First-principles data

Crystal  Symmetry  System  Theory  Remark  Result
reactant complex of the gas-phase ligand exchange PtH2(CH3)Cp + AlH3 → PtH3Cp + AlH2(CH3)  -  singlet  ωB97M-V//ωB97X-D3(BJ)  not checked against measurements  enthalpy relative to the separated reactants at 298 K -51.1 kJ mol⁻¹
HfN  Fm-3m  free-standing 0.23 nm thick (100) film, 1 atomic layer, 300 K, current along [001]  RPBE on rescaled r2SCAN geometries  not checked against measurements; functionals differ widely on its moments  ballistic Landauer conductance per unit width at μ − E_F = -0.2 eV 2.55 G₀/nm; ballistic Landauer conductance per unit width at μ − E_F = -0.1 eV 2.90 G₀/nm; ballistic Landauer conductance per unit width at μ − E_F = +0.1 eV 3.23 G₀/nm; ballistic Landauer conductance per unit width at μ − E_F = +0.2 eV 3.44 G₀/nm
CdMg3Te4  P-43m, No. 215  tin dopant on a magnesium site, an ordered alloy  DFT-HSE06  -  luminescence band width at 300 K for capture of an electron by the defect with charge +1 0.33 eV
Zn3MgSe4  P-43m, No. 215  vanadium dopant on a zinc site, an ordered alloy  DD-RSH-CAM  -  minimum V–Se interatomic distance in charge state +1 2.44 angstrom; vanadium displacement from the lattice site in the +1 charge state 0.01 angstrom; minimum V–Se interatomic distance in charge state 0 2.55 angstrom; vanadium displacement from the lattice site in the 0 charge state 0.13 angstrom